Sn4Ge7Si (P3m1) | HSE06 | volume: 26.5 Å³ per atom
Zr8CuRuRh2 (I4/mmm) | PET-MAD-S 1.6 (machine-learned potential) | min. optical phonon freq. at Γ (imag. as negative): 64.11 cm-1
La2Ni2AsSb (Amm2) | vdW-DF2 | density of electronic states g(E) within roughly 0.4 eV on either side of the Fermi level: 0.582 states/eV per atom
ZrPtNiZn (Imm2) | PET-OMat-S (machine-learned potential) | volume: 15.7 Å³ per atom
MoVS3Te (P3m1) | r2SCAN+D3(BJ) | density of electronic states g(E) within roughly 0.2 eV on either side of the Fermi level: 0.138 states/eV per atom | spin polarisation near the Fermi level: -54.56 % | polycrystalline shear modulus in the Voigt-Reuss-Hill approximation: 31.87 GPa | E_VRH: 79.32 GPa | elastic stiffness constant C11: 177.1 GPa | elastic stiffness constant C12: 54.36 GPa
Lu3NbO7 (Cmcm) | r2SCAN+D3(BJ)-ATM | min. optical phonon freq. at Γ (imag. as negative): -88.85 cm-1 | one-third of the trace of the high-frequency dielectric tensor: 4.682 | directionally averaged long-wavelength refractive index: 2.164
Ba2RuZnO6 (Fm-3m), ε_[111] = -1%, uniaxial | HSE06 (remark: not the ground state) | volume: 13.0 Å³ per atom
VRu2 (Immm), (100)-plane biaxial strain: +1.6%, cell clamped out of plane | OFR2 | calculated energy gap: 0.00 eV
Sn3Se4TeS (Cm) | HSE06 | calculated direct band gap: 1.383 eV
NaAl2BiO6 (R3) | PBEsol | m_e*: 0.34 m₀
Mo5WCo2 (P-4m2) | r2SCAN | volume: 14.5 Å³ per atom
AgZn2InO4 (I-42m) | r2SCAN (remark: without LO-TO splitting) | maximum zone-center phonon frequency (no LO-TO splitting): 576 cm-1
ordered Ge0.3Si0.7 (Imm2), ε_[010] = +0.5%, uniaxial | HSE06 | min. optical phonon freq. at Γ (imag. as negative): 85.04 cm-1
orthorhombic tridymite (SiO2) (C2221), (001)-plane biaxial strain: -1% | HSE06+BSE | binding energy E_b of the lowest-energy direct exciton: 1.351 eV | BSE refractive index at 589 nm: 1.546 [expt.: unstrained SiO2 (phase not stated): refractive index = 1.54 (powder, filler pigment); unstrained SiO2 (α-quartz, P3121): exciton binding energy = 0.6 eV (single crystal, approximate, absorption edge minus first exciton peak)]
Mg2Hg3Se3Te2 (R3m), +3% biaxial strain in the (0001) plane | PBEsol (remark: without LO-TO splitting) | maximum zone-center phonon frequency (no LO-TO splitting): 291 cm-1
Ti2Co (I4/mcm) | LDA | density of electronic states g(E) within roughly 0.2 eV on either side of the Fermi level: 1.319 states/eV per atom